In2Bi2SO5 (P1, triclinic); MACE-MPA-0 (machine-learned potential); Voigt–Reuss–Hill shear modulus 30.22 GPa; E_Hill 80.55 GPa; maximum zone-centre vibrational frequency of the computational cell 501.5 cm^-1; mixing energy relative to BiInO3 and BiInS3 in the R-3 structure 29.36 meV atom⁻¹; polycrystalline Poisson's ratio ν (Hill average) 0.333; polycrystalline longitudinal sound velocity 4.006 km s⁻¹